First-principles data

Within ωB97X-D3(BJ), TaBr4Cl + HCl → TaBr3Cl2 + HBr (gas-phase protonolysis) is found to have an entropy of reaction at 298 K and 1 bar of -3.0 J/(mol K) and a zero-point energy correction to the reaction enthalpy of -0.6 kJ mol⁻¹.
Within ωB97X-D3(BJ), the gas-phase ligand exchange via proton transfer ScBr3 + (CH3)3CNH2 → Sc((CH3)3CNH)Br2 + HBr is found to have an entropy of reaction at 298 K and 1 bar of -24.7 J/(mol K) and a zero-point energy correction to the reaction enthalpy of -15.0 kJ mol⁻¹.
the gas-phase abstraction Ru(EtCp)(dmpd) + F → Ru(CH3C(CH2)CHC(CH2)CH2)(EtCp) + HF (dmpd: 2,4-dimethylpentadienyl) was studied in ωB97X-D3(BJ), where its entropy of reaction at 298 K and 1 bar equals 24.8 J/(mol K) and its zero-point energy correction to the reaction enthalpy equals -12.1 kJ mol⁻¹.
Within ωB97X-D3(BJ), the gas-phase reaction Al(CH3CH(CH3)O)(CH3)2 + Si(OH)3(Si(OH)3) → Al(CH3CH(CH3)O)(Si(OH)3)(CH3) + Si(OH)3(CH3) (second reactant: a molecular model of an oxygen vacancy, which is an Si-Si bond; surface modeled: silica) (remark: the pair has a much lower bound form, so the molecule may stay on the site instead) is found to have an entropy of reaction at 298 K and 1 bar of 6.7 J/(mol K) and a zero-point energy correction to the reaction enthalpy of 1.5 kJ mol⁻¹.
Ga(CH3O)(CH3)2 + CH3OH → Ga(CH3O)2(CH3) + CH4 (gas-phase protonolysis) was studied in ωB97X-D3(BJ), where its entropy of reaction at 298 K and 1 bar equals -26.5 J/(mol K) and its zero-point energy correction to the reaction enthalpy equals -1.0 kJ mol⁻¹.
Within ωB97X-D3(BJ), the gas-phase silylation MoCp2Cl2 + SiH4 → Mo(SiH3)Cp2Cl + HCl is found to have an entropy of reaction at 298 K and 1 bar of -19.8 J/(mol K) and a zero-point energy correction to the reaction enthalpy of 1.1 kJ mol⁻¹.
the gas-phase reaction between Zr(N(CH3)2)4 and Si2H6 that forms ZrH(N(CH3)2)3 and CH3N(CH3)SiH2SiH3 was studied in ωB97X-D3(BJ), where its entropy of reaction at 298 K and 1 bar equals 14.9 J/(mol K) and its zero-point energy correction to the reaction enthalpy equals 2.7 kJ mol⁻¹.
Within ωB97X-D3(BJ), InClI2 + HI → InI3 + HCl (gas-phase protonolysis) is found to have an entropy of reaction at 298 K and 1 bar of -14.1 J/(mol K) and a zero-point energy correction to the reaction enthalpy of 2.3 kJ mol⁻¹.
the gas-phase protolysis Co(CH2CHCH2)(CO)3 + (CH3)3CNH2 → Co((CH3)3CNH)(CO)3 + CH3CHCH2 was studied in ωB97X-D3(BJ) (remark: a ground state's spin is unsure), where its entropy of reaction at 298 K and 1 bar equals 45.8 J/(mol K) and its zero-point energy correction to the reaction enthalpy equals -14.1 kJ mol⁻¹.
the gas-phase protolysis In(OH)F2 + H2O → In(OH)2F + HF was studied in ωB97X-D3(BJ), where its entropy of reaction at 298 K and 1 bar equals -14.2 J/(mol K) and its zero-point energy correction to the reaction enthalpy equals -1.3 kJ mol⁻¹.
Within ωB97X-D3(BJ), the gas-phase abstraction Ir(acac)(cod) + CH3 → Ir(CH3C(O)CHC(CH2)O)(cod) + CH4 (acac: acetylacetonate, cod: 1,5-cyclooctadiene) is found to have an entropy of reaction at 298 K and 1 bar of -7.0 J/(mol K) and a zero-point energy correction to the reaction enthalpy of 4.9 kJ mol⁻¹.
the gas-phase ligand-exchange reaction TiF4 + SiCl(CH3)3 → TiClF3 + SiF(CH3)3 was studied in ωB97X-D3(BJ), where its entropy of reaction at 298 K and 1 bar equals 12.7 J/(mol K) and its zero-point energy correction to the reaction enthalpy equals -0.1 kJ mol⁻¹.
Within ωB97X-D3(BJ), the gas-phase oxidative addition Rh(EtCp)(CO) + CH4 → RhH(EtCp)(CH3)(CO) is found to have an entropy of reaction at 298 K and 1 bar of -155.5 J/(mol K) and a zero-point energy correction to the reaction enthalpy of 7.3 kJ mol⁻¹.
the gas-phase ligand-exchange reaction RuH2(O)F2 + AlH3 → RuH3(O)F + AlH2F was studied in ωB97X-D3(BJ) (remark: a species has a lower, rearranged form), where its entropy of reaction at 298 K and 1 bar equals 13.7 J/(mol K) and its zero-point energy correction to the reaction enthalpy equals 5.5 kJ mol⁻¹.
the gas-phase oxidative addition of H2S to RhH(CO)3 to form RhH2(SH)(CO)3 was studied in ωB97X-D3(BJ) (remark: the path may end in a higher isomer of the product), where its entropy of reaction at 298 K and 1 bar equals -154.6 J/(mol K) and its zero-point energy correction to the reaction enthalpy equals 10.6 kJ mol⁻¹.
Within ωB97X-D3(BJ), the gas-phase reaction Hf(CH3)2Cp2 + SiCl(OSiH3)3 → Hf(CH3)Cp2Cl + Si(CH3)(OSiH3)3 (second reactant: a molecular model of a chloride; surface modeled: silica) is found to have an entropy of reaction at 298 K and 1 bar of -15.2 J/(mol K).
Within ωB97X-D3(BJ), the gas-phase oxidative addition of H2 to CoH(PF3)3 to form CoH3(PF3)3 is found to have an entropy of reaction at 298 K and 1 bar of -138.3 J/(mol K) and a zero-point energy correction to the reaction enthalpy of 17.0 kJ mol⁻¹.
Within ωB97X-D3(BJ), Ti(OH)Br3 + H2O → Ti(OH)2Br2 + HBr (gas-phase protonolysis) is found to have an entropy of reaction at 298 K and 1 bar of -11.5 J/(mol K) and a zero-point energy correction to the reaction enthalpy of -7.5 kJ mol⁻¹.
Within ωB97X-D3(BJ), the gas-phase ligand-exchange reaction TaH3F2 + BH3 → TaH4F + BH2F is found to have an entropy of reaction at 298 K and 1 bar of 28.4 J/(mol K) and a zero-point energy correction to the reaction enthalpy of -3.4 kJ mol⁻¹.
Within ωB97X-D3(BJ), the gas-phase abstraction Sc(N(CH3)2)3 + CH3 → Sc(CH3NCH2)(N(CH3)2)2 + CH4 is found to have an entropy of reaction at 298 K and 1 bar of 4.9 J/(mol K) and a zero-point energy correction to the reaction enthalpy of 5.7 kJ mol⁻¹.
the gas-phase oxidative addition of Cl2 to RhCl(CO) to form RhCl3(CO) was studied in ωB97X-D3(BJ), where its entropy of reaction at 298 K and 1 bar equals -141.1 J/(mol K) and its zero-point energy correction to the reaction enthalpy equals 5.8 kJ mol⁻¹.
ReF6 + N2H4 → Re(NH2NH)F5 + HF (gas-phase protonolysis) was studied in ωB97X-D3(BJ) (remark: spin-contaminated), where its entropy of reaction at 298 K and 1 bar equals -1.2 J/(mol K) and its zero-point energy correction to the reaction enthalpy equals -6.7 kJ mol⁻¹.
Within ωB97X-D3(BJ), the gas-phase abstraction Pt(CH3)3Cp + CH3 → Pt(CH2)(CH3)2Cp + CH4 is found to have an entropy of reaction at 298 K and 1 bar of -1.9 J/(mol K) and a zero-point energy correction to the reaction enthalpy of 2.9 kJ mol⁻¹.
Within ωB97X-D3(BJ), BBr(OCH3)2 + CH3OH → B(OCH3)3 + HBr (gas-phase protonolysis) is found to have an entropy of reaction at 298 K and 1 bar of -31.9 J/(mol K) and a zero-point energy correction to the reaction enthalpy of -7.3 kJ mol⁻¹.
SnCl2F2 + HF → SnClF3 + HCl (gas-phase protonolysis) was studied in ωB97X-D3(BJ), where its entropy of reaction at 298 K and 1 bar equals -0.2 J/(mol K) and its zero-point energy correction to the reaction enthalpy equals -4.4 kJ mol⁻¹.
VCl4 + CH3OH → V(CH3O)Cl3 + HCl (gas-phase protonolysis) was studied in ωB97X-D3(BJ), where its entropy of reaction at 298 K and 1 bar equals 2.0 J/(mol K) and its zero-point energy correction to the reaction enthalpy equals -10.3 kJ mol⁻¹.
Within ωB97X-D3(BJ), the gas-phase reaction Mo(MeCp)(CO)2(NO) + Si(NH2)4 → Mo(NHSi(NH2)3)(CO)2(NO) + MeCpH (second reactant: a molecular model of an amino group; surface modeled: silicon nitride; MeCpH: 1-methylcyclopentadiene) (remark: the new group bends back onto the metal, which a surface may not allow) is found to have an entropy of reaction at 298 K and 1 bar of 17.1 J/(mol K) and a zero-point energy correction to the reaction enthalpy of -1.5 kJ mol⁻¹.
the gas-phase ligand exchange via proton transfer PtF6 + HN(CH3)2 → Pt(N(CH3)2)F5 + HF was studied in ωB97X-D3(BJ) (remark: spin-contaminated; a species has a lower, rearranged form), where its entropy of reaction at 298 K and 1 bar equals -23.3 J/(mol K) and its zero-point energy correction to the reaction enthalpy equals -12.9 kJ mol⁻¹.
Within ωB97X-D3(BJ), the gas-phase reaction MoOCl4 + Si(OH)3(Si(OH)3) → MoO(Si(OH)3)Cl3 + SiCl(OH)3 (second reactant: a molecular model of an oxygen vacancy, which is an Si-Si bond; surface modeled: silica) (remark: a species has a lower, rearranged form) is found to have an entropy of reaction at 298 K and 1 bar of 10.9 J/(mol K) and a zero-point energy correction to the reaction enthalpy of 1.5 kJ mol⁻¹.
Within ωB97X-D3(BJ), the gas-phase oxidative addition of HI to IrCl(CO)2 to form IrHClI(CO)2 is found to have an entropy of reaction at 298 K and 1 bar of -144.0 J/(mol K) and a zero-point energy correction to the reaction enthalpy of 10.6 kJ mol⁻¹.
the gas-phase silylation W(CH3)6 + SiH4 → W(SiH3)(CH3)5 + CH4 was studied in ωB97X-D3(BJ), where its entropy of reaction at 298 K and 1 bar equals 5.0 J/(mol K) and its zero-point energy correction to the reaction enthalpy equals 6.2 kJ mol⁻¹.
Within PBE0-D3(BJ), the gas-phase reaction Cu(P(CH3)3)Cp → CuCp + P(CH3)3 (remark: not checked against measurements) is found to have a reaction entropy at 298 K and 1 bar of 144 J/(mol K).